Simulation summary

formula  space group  case  theory  remark  result
Se2 Ta1 Te2 W1  P3m1, No. 156  neutral vacancy on the tellurium sublattice (site 3 of 4), 36-atom supercell  rVV10  -  electronic density of states near the Fermi level (within about 0.4 eV) 0.455 states/eV per atom
Cd2SSe  P-1  neutral Cd vacancy (next to 2 S and 4 Se), 36-atom cell  WC  -  calculated maximum bandgap in the neighbourhood of the Fermi energy 0.218 eV; calculated energy gap between occupied and unoccupied states 0.000 eV
LaPdGaAl  R3m  Cd substituting for Ga, 1 in 8  PBEsol  -  electronic density of states near the Fermi level (within about 0.4 eV) 0.716 states/eV per atom
Mo1 Ni3  P6$_{3}$/mmc, No. 194  substitutional rhenium impurity at the molybdenum site, 1 of 6 replaced  optPBE-vdW  -  electronic density of states near the Fermi level (within about 0.4 eV) 1.130 states/eV per atom
WMoIr3Co3  P-6m2  neutral Co vacancy, 24-atom cell  r2SCAN  -  electronic density of states near the Fermi level (within about 0.4 eV) 0.590 states/eV per atom; DOS spin polarization near E$_{F}$ -12.18 %; max. atomic spin moment m$_{s}$ 1.620 Bohr magnetons
C4 Hf2 Ta1 V1  R$\bar{3}$m, No. 166  -  PET-OMAD-S (machine-learned potential)  -  lowest Γ-point phonon frequency excluding acoustic modes (imaginary reported as negative) 103.7 cm⁻¹
WMo2Se6  Cm  sheet, 2 layers  rev-vdW-DF2  doubtful  E$_{vac}$ − E$_{CBM}$ 4.06 eV
Co3 Fe1  I4/mmm, No. 139  neutral vacancy on the iron sublattice, 32-atom supercell  r2SCAN  -  electronic density of states near the Fermi level (within about 0.4 eV) 0.773 states/eV per atom; DOS spin polarization near E$_{F}$ -66.90 %; net μ$_{spin}$ per cell 63 Bohr magnetons; max. atomic spin moment m$_{s}$ 2.932 Bohr magnetons
Al4 Ni3 Ru2 Ti1  P4mm, No. 99  -  BLYP  -  electronic density of states near the Fermi level (within about 0.2 eV) 0.551 states/eV per atom
In1 Ti5  P$\bar{6}$2m, No. 189  (10$\bar{1}$0) facet, 17.5 Å thick film  PBEsol  -  electron work function 3.20 eV
La1 Ni4 O10 Y3  Pm, No. 6  -  HSE06  -  calculated band-gap energy 3.34 eV
Pd3 Ti1  I4/mmm, No. 139  (100) facet, 7.7 Å thick film  LDA  doubtful: it includes the strain energy of another functional's geometry  surface energy 2.44 J/m^2
Ti2CrIr  P4/mmm  -  r2SCAN  -  electronic density of states near the Fermi level (within about 0.4 eV) 0.726 states/eV per atom; arithmetic mean of the Voigt and Reuss shear moduli 94.79 GPa; isotropic Young's modulus in the Voigt–Reuss–Hill (VRH) scheme 247.7 GPa; elastic constant C$_{11}$ 343.8 GPa; elastic constant C$_{12}$ 155.6 GPa; elastic constant C$_{13}$ 138.0 GPa
ordered MgS$_{0.5}$Te$_{0.5}$  I$\bar{4}$2d, No. 122  (110) facet, 8.6 Å thick film  PBEsol  -  E$_{vac}$ − E$_{CBM}$ 3.35 eV
Ag5 Ca2 Zn5  Pmmm, No. 47  neutral calcium-on-silver antisite (next to 5 Ag, 3 Ca and 4 Zn), supercell size: 24 atoms, reference: pure elements  MS1  doubtful: it includes the strain energy of another functional's geometry  formation enthalpy 1.05 eV
O2 Zr1  -  (110) slab, approx. thickness 7 Å, S instead of the outermost O  LDA  -  electron work function 4.38 eV